HfNF (space group F-43m, No. 216), ε_[111] = -2.4%, uniaxial by r²SCAN+D3(BJ)-ATM => direction-averaged optical dielectric constant 5.609